Calculated properties

pristine Mo(110) compared to a-TiO₂ with a surface OH density of 4.1 per nm², initial uptake of TiCl4 with no inhibitor, precursor at 10 Pa by transition-state theory on r2SCAN+rVV10 (no better than guessing on published processes) (remark: this method missed its lab check on sticking probabilities; first steps on ideal surfaces, not a film's selectivity; one patch of a glass that a learned potential made; this approach missed its lab check on selectivity; uptake on Mo(110) may be too high; uptake on TiO2 may be too high) => log10 of the Mo(110)/TiO₂ uptake rate ratio at 150 °C 0.0, log10 of the Mo(110)/TiO₂ uptake rate ratio at 250 °C 0.0, log10 of the Mo(110)/TiO₂ uptake rate ratio at 350 °C 0.0